Simulation summary

We ran VASP (PBE, half hole) on a surface with H-Si-S-Si-Br dimer units and found that its 2p core-level shift (CLS) of the right-hand silicon atom is 1.25 eV. When TaO(AsO₄) [P4/n, no. 85] is calculated with DFT-PBEsol, the net magnetization is 0.00 μB per atom.